{"compound": "CdHgS2", "space_group": "Pmn21", "system": "(100) surface, 4.2 Å film", "method": "RPBE", "electron affinity (EA) [eV]": 3.80}
{"compound": "TiSiC2", "space_group": "P63mc", "system": "(11-20) surface, 8.0 Å film", "method": "HSE06", "electron affinity (EA) [eV]": 3.10}
{"compound": "HfZr2Se6", "space_group": "R-3", "system": "sheet, 1 layer", "method": "PBE+D3(BJ)", "electron affinity (EA) [eV]": 5.09}
{"compound": "AlBN2", "system": "two-dimensional (2D) nanosheet", "method": "TPSS", "electron affinity (EA) [eV]": 1.77}
{"compound": "ordered In0.5Ga0.5P", "space_group": "No. 156", "system": "(11-20) face, 6.1 Å thick", "method": "PBE", "electron affinity (EA) [eV]": 4.39}
{"compound": "BiSbSeTe2", "space_group": "R3m", "system": "sheet, 3 layers", "method": "HSEsol", "remark": "doubtful", "electron affinity (EA) [eV]": 4.46}
{"compound": "beta-lithium gallate", "system": "(0 1 0) face, 9.6 Å thick", "method": "SCAN", "electron affinity (EA) [eV]": 3.51}
{"compound": "Al4P2AsSb", "space_group": "No. 8", "system": "(0 1 0) face, 4.1 Å thick", "method": "PBE+D4", "electron affinity (EA) [eV]": 3.82}